Computed values

Calculations on hexagonal CsTaS₃ [P6₃mc] with DFT-PBE yield a calculated smallest valence-to-conduction band gap at the same k-point of 0.542 eV.
With DFT-r2SCAN, we obtain for α-elemental tin (biaxially strained by +1.5% in the (001) plane, cell otherwise fixed) a mean NN distance of 2.872 Å, a shortest bond length from Sn to its first coordination sphere of 2.872 Å and a longest center-to-vertex distance in the Sn coordination polyhedron of 2.872 Å.
Calculations on monoclinic TiMoS₃ [P2₁/m] with DFT-PBEsol yield a length of lattice vector a of 6.018 Å, a unit-cell parameter b of 3.219 Å, a lattice parameter c of 8.648 Å, a calculated density of 4.932 g cm⁻³, a mean NN distance of 2.382 Å and a β (conventional cell) of 105.3 deg.
Calculations on SnGe4SiN8 [Pm] (-0.8% uniaxial strain along [100]) with HSE06@PBE yield a calculated bandgap energy of 3.3 eV.
With rev-vdW-DF2, we obtain for CuSn3O4 [P4mm] (+1% biaxial strain in the (001) plane) a cell volume per atom of 17 Å^3/atom.
With PET-OMAD-S (machine-learned potential), we obtain for ZrAl3-type Pd3Tl [I4/mmm] (+1.5% biaxial strain in the (110) plane) an E_strain of 4.121 meV/atom and a direction-averaged in-plane stress σip (positive for tension) of 2.752 GPa.
With revPBE, we obtain for Al4P3As [Cm] (-1.2% uniaxial strain along [010]) a harmonic average of the effective mass of holes over crystal directions of 0.328 m0.
Calculations on filled skutterudite LaFe₄Sb₁₂ with DFT-PBE (remark: doubtful: it includes the strain energy of another functional's geometry) yield a formation energy from the elements of -0.1 eV per atom.
With DFT-PBE, we obtain for tetragonal CuIn₄ [I4/mmm] a length of lattice vector a of 3.302 Å, a lattice parameter c of 21.65 Å, a calculated density of 7.356 g cm⁻³ and a mean NN distance of 3.045 Å.
Calculations on monoclinic AlB₃Sb₄ [C2/m] with DFT (LDA) (remark: doubtful: it includes the strain energy of another functional's geometry) yield a formation energy from the elements of 0.4 eV per atom.
With MACE-MPA-0 (machine-learned potential), we obtain for tetragonal Mg₂CrO₄ [I4/mmm] a wavenumber of the lowest-lying optical phonon at the Brillouin zone centre (negative if imaginary) of -193.5 cm-1.
With BLYP, we obtain for tetragonal Sr₂SnNbO₆ [P4/mmm] a cell volume per atom of 15 Å^3/atom.
With DFT-PBE, we obtain for cubic PtCd₂ [Fm3̄m] (at the lattice parameters of PtGa₂) a B0 of 215 GPa.
With DFT (LDA), we obtain for PbCd4S5 [C2/m] an electron effective mass m* of 0.27 m0.
With SevenNet-0 (machine-learned potential), we obtain for Na6AsPO8 [P23] a wavenumber of the lowest-lying optical phonon at the Brillouin zone centre (negative if imaginary) of -43.06 cm-1.
With revTPSS, we obtain for trigonal PbGeSi₂O₈ [P3m1] a calculated bandgap energy of 1.6 eV.